Calculations on ZrMo3 (space group No. 71) with DFT-PBEsol yield an atomic volume of 16.5 Å³ per atom.